Calculated properties

Within DFT-HSE06, La replacing Zr paired with F replacing O in hafnium zirconate (#7) (polar orthorhombic phase, Hf and Zr in alternate (001) planes, charge +1, spin 1/2, on the O site with 2 Hf and 1 Zr at a mean 2.11 Å, about C1 symmetry, nucleus: O with 1 O at 2.07 Å, 2 Hf at 2.20 to 2.33 Å and 2 Zr at 2.21 to 2.26 Å, 2.07 Å from the atom with the most spin) (remark: a lower, rearranged state exists) is found to have an a<sub>iso</sub>(¹⁷O) of -72.8 MHz, a ¹⁷O dipolar hyperfine coupling T (A∥ = a<sub>iso</sub> + 2T) of -65.7 MHz, a ¹⁷O quadrupole coupling constant of -6.43 MHz, an EFG asymmetry (V<sub>xx</sub> − V<sub>yy</sub>)/V<sub>zz</sub> of 0.23, an atomic spin population (Voronoi partitioning) of 0.402 electrons and a s-projected spin magnetization within the atom's PAW sphere of 0.012 electrons.

A H interstitial paired with Zr replacing Hf in monoclinic hafnium(IV) oxide (charge 0, spin 1/2, about C1 symmetry, nucleus: O with 3 Hf at 2.13 to 2.26 Å and 1 Zr at 2.17 Å, 2.17 Å from the atom with the most spin) was studied in r²SCAN on HSE06 geometries (remark: this charge is never the stable one; in a test radical the isotropic part was over 25% off the all-electron value), where its a<sub>iso</sub>(¹⁷O) equals -4.86 MHz and its ¹⁷O dipolar hyperfine coupling T (A∥ = a<sub>iso</sub> + 2T) equals -6.70 MHz.

Within DFT-HSE06, S replacing O paired with Hf replacing Si in quartz (silicon(IV) oxide) (#154) (charge -1, spin 1/2, about C1 symmetry, nucleus: O with 2 Si at 1.59 to 1.64 Å, 3.82 Å from the atom with the most spin) (remark: this charge is never the stable one) is found to have an a<sub>iso</sub>(¹⁷O) of -18.7 MHz, a ¹⁷O dipolar hyperfine coupling T (A∥ = a<sub>iso</sub> + 2T) of -4.27 MHz, a ¹⁷O quadrupole coupling constant of -5.03 MHz, an EFG asymmetry (V<sub>xx</sub> − V<sub>yy</sub>)/V<sub>zz</sub> of 0.32, an atomic spin population (Voronoi partitioning) of 0.037 electrons and a s-projected spin magnetization within the atom's PAW sphere of 0.002 electrons.

Re replacing Ti in tetragonal strontium titanium trioxide (charge +2, spin 1/2, about C1 symmetry, nucleus: O with 1 Re at 1.84 Å, 1 Ti at 2.18 Å and 2 Sr at 2.75 Å, 1.84 Å from the atom with the most spin) was studied in DD-PBE0 on HSE06 geometries (remark: some of the distortion may be the host's own), where its a<sub>iso</sub>(¹⁷O) equals 1.55 MHz, its ¹⁷O dipolar hyperfine coupling T (A∥ = a<sub>iso</sub> + 2T) equals -1.72 MHz, its ¹⁷O quadrupole coupling constant equals -0.66 MHz and its atomic spin population (Voronoi partitioning) equals -0.015 electrons.

Cd replacing Sn in cassiterite (tin(IV) oxide) (charge 0, spin 1, about D2h symmetry, nucleus: O with 2 Sn at 2.04 Å and 1 Cd at 2.12 Å, 3.02 Å from the atom with the most spin, mean of 2 alike) was studied in r²SCAN on HSE06 geometries (remark: in a test radical the isotropic part was over 25% off the all-electron value), where its a<sub>iso</sub>(¹⁷O) equals -26.8 MHz and its ¹⁷O dipolar hyperfine coupling T (A∥ = a<sub>iso</sub> + 2T) equals -17.5 MHz.

Within PBEsol on HSE06 geometries, Fe replacing Hf in zircon-type hafnium(IV) silicate (charge 0, spin 3, about C1 symmetry, nucleus: O with 1 Si at 1.64 Å, 1 Fe at 2.11 Å and 1 Hf at 2.24 Å, 2.11 Å from the atom with the most spin) (remark: the ground state is unsure; not a gapped ground state in this method) is found to have an a<sub>iso</sub>(¹⁷O) of -11.1 MHz, a ¹⁷O dipolar hyperfine coupling T (A∥ = a<sub>iso</sub> + 2T) of -1.40 MHz, a ¹⁷O quadrupole coupling constant of 3.63 MHz and an atomic spin population (Voronoi partitioning) of 0.117 electrons.

Nb replacing Zr paired with F replacing O in m-zirconium(IV) oxide (charge 0, spin 1, on the O site with 3 Zr at a mean 2.09 Å, about C1 symmetry, nucleus: O with 3 Zr at 2.13 to 2.23 Å and 1 Nb at 2.20 Å, 2.2 Å from the atom with the most spin) was studied in DD-PBE0 on HSE06 geometries, where its a<sub>iso</sub>(¹⁷O) equals 1.26 MHz, its ¹⁷O dipolar hyperfine coupling T (A∥ = a<sub>iso</sub> + 2T) equals -1.78 MHz, its ¹⁷O quadrupole coupling constant equals -0.74 MHz and its atomic spin population (Voronoi partitioning) equals 0.065 electrons.

A F interstitial paired with Mg replacing In in c-diindium trioxide (charge -1, spin 1/2, on the In site with 6 O at a mean 2.18 Å, about C1 symmetry, nucleus: O with 1 Mg at 2.01 Å and 2 In at 2.18 to 2.26 Å, with the most spin) was studied in r²SCAN on HSE06 geometries (remark: a lower, rearranged state exists; in a test radical the isotropic part was over 25% off the all-electron value), where its a<sub>iso</sub>(¹⁷O) equals -100 MHz and its ¹⁷O dipolar hyperfine coupling T (A∥ = a<sub>iso</sub> + 2T) equals -124 MHz.

Within r²SCAN on HSE06 geometries, Zr on Ga's site next to interstitial O in beta-Ga2O3 (C2/m) (charge 0, spin 1/2, on the Ga site with 6 O at a mean 2.00 Å, about C1 symmetry, nucleus: O with 2 Ga at 1.86 to 1.92 Å, 1 O at 2.05 Å and 1 Zr at 2.06 Å, 2.05 Å from the atom with the most spin) (remark: this charge is never the stable one; in a test radical the isotropic part was over 25% off the all-electron value) is found to have an a<sub>iso</sub>(¹⁷O) of -59.6 MHz and a ¹⁷O dipolar hyperfine coupling T (A∥ = a<sub>iso</sub> + 2T) of -47.2 MHz.

Mn replacing La in A-type lanthanum sesquioxide (charge -1, spin 5/2, about C3v symmetry, nucleus: O with 5 La at 2.43 to 2.81 Å, 3.4 Å from the atom with the most spin, mean of 3 alike) was studied in DD-PBE0 on HSE06 geometries, where its a<sub>iso</sub>(¹⁷O) equals -0.85 MHz, its ¹⁷O dipolar hyperfine coupling T (A∥ = a<sub>iso</sub> + 2T) equals -0.49 MHz, its ¹⁷O quadrupole coupling constant equals 1.18 MHz and its atomic spin population (Voronoi partitioning) equals 0.011 electrons.

Ca replacing Al paired with Ca replacing Al in alpha-aluminum(III) oxide (#167) (charge -1, spin 1/2, about C1 symmetry, nucleus: O with 3 Al at 1.85 to 1.96 Å and 1 Ca at 2.40 Å, 2.2 Å from the atom with the most spin) was studied in DD-PBE0 on HSE06 geometries, where its a<sub>iso</sub>(¹⁷O) equals -66.5 MHz, its ¹⁷O dipolar hyperfine coupling T (A∥ = a<sub>iso</sub> + 2T) equals -70.5 MHz, its ¹⁷O quadrupole coupling constant equals -6.70 MHz and its atomic spin population (Voronoi partitioning) equals 0.424 electrons.

Within DD-PBE0 on HSE06 geometries, Ir replacing Ti in rutile titanium(IV) oxide (#136) (charge +3, spin 1, about D2h symmetry, nucleus: O with 3 Ti at 1.94 to 1.98 Å, 3.54 Å from the atom with the most spin, mean of 4 alike) (remark: the ground state is unsure) is found to have an a<sub>iso</sub>(¹⁷O) of -1.46 MHz, a ¹⁷O dipolar hyperfine coupling T (A∥ = a<sub>iso</sub> + 2T) of -0.73 MHz, a ¹⁷O quadrupole coupling constant of 1.52 MHz and an atomic spin population (Voronoi partitioning) of 0.011 electrons.